r2SCAN run on cubic MnCoPtAl (space group F4̄3m, #216) finished: magnetic moment per atom = 1.3 Bohr magnetons per atom
LDA run on tetragonal Mn₂ZrGe₂(100) surface (space group I4/mmm, #139), 7.5 Å film finished: magnetic moment per atom = 1.3 Bohr magnetons per atom
BEEF-vdW run on tetragonal Sr₅Mg₄Zn(101) surface (space group P4/mmm, #123), 8.0 Å film finished: WF = 3.0 eV
r2SCAN run on monoclinic Al₃InPSb₃ (space group Pm, #6) finished: average distance from Al to its 4 nearest neighbors = 2.613 Å, average distance from In to its 4 nearest neighbors = 2.745 Å
r2SCAN run on hexagonal Sc₃Cu₄Si₂ (space group P6̄2m, #189) finished: cell volume per atom = 15 A^3/atom
v2-sregTM run on tetragonal YSi₃ (space group I4/mmm, #139), Sc replacing Y (Sc_Y) (17-fold site), 1 in 8 finished: average DOS within approximately ±0.4 eV of the Fermi level = 0.368 states/eV per atom
r2SCAN+D4 run on monoclinic Cd₄HgS₃Te₂ (space group Cm, #8) finished: cell volume per atom = 29 A^3/atom
LDA run on Ta₄N₅, (100) slab, about 14 Å thick, with O for the outermost N finished: average DOS within approximately ±0.2 eV of the Fermi level = 0.324 states/eV per atom
LDA run on Nb₃VTe₈, ultrathin sheet (remark: not the ground state) finished: average DOS within approximately ±0.4 eV of the Fermi level = 0.637 states/eV per atom, spin polarisation in the vicinity of the Fermi level = 0.72 %, max. atomic spin moment m_s = 1.291 μB
r2SCAN run on Y2RhZn6 (space group P-3m1), (11-20) surface, 8.4 Å film finished: WF = 4.1 eV
r2SCAN run on cubic TiAl₁₂(001) surface (space group Im3̄, #204), 11.4 Å film finished: average DOS within approximately ±0.2 eV of the Fermi level = 0.454 states/eV per atom
vdW-DF2 run on orthorhombic CuZnBi (space group Cmcm, #63), ultrathin sheet, 1 layer finished: formation energy per atom = 0.1 eV per atom
HSE12+SOC run on monoclinic BiSO₃F(010) surface (space group P2₁/m, #11), 7.1 Å film finished: EA = 3.6 eV
HSE12+SOC run on monoclinic TaWS₃Se (space group Pm, #6), ultrathin sheet, 2 layers (remark: doubtful) finished: WF = 5.7 eV
HISS+SOC run on orthorhombic InBi (indium bismuthide) (space group Pmmn, #59), (010) slab, 8.5 Å film finished: WF = 4.3 eV
PBEsol run on tetragonal La₂SbSe (space group P4/mmm, #123), neutral La vacancy defect (Vac_La) (next to 2 Sb and 4 Se), 32-atom cell, from the pure elements finished: ΔE_f = 3.0 eV